First-principles data

crystal  system  method  d_min(O–Rh), adsorbate O to surface Rh [angstrom]  d_min(C–Rh), adsorbate C to surface Rh [angstrom]  internal O-C bond length of the adsorbate [angstrom]  length of the C–C bond in the adsorbed state [angstrom]  max. C-F bond length (adsorbate) [angstrom]
I-precovered Rh(111) (4.0 I per nm²) with adsorbed CF3CO  cell cross-section 1.01 nm^2  rev-vdW-DF2  2.16  1.92  1.26  1.55  1.36